Calculated properties

At the rev-vdW-DF2 level, SiH3SiH2 adsorbed on Mo(321) (remark: an adsorbate has partly split; some starts fell apart, so it may be short-lived) shows a shortest Si–Mo bond length between adsorbate and surface of 2.54 angstrom, a shortest H–Mo bond length between adsorbate and surface of 1.86 angstrom, a longest Si-H bond length in the adsorbate of 1.75 angstrom and a length of the Si–Si bond in the adsorbed state of 2.77 angstrom.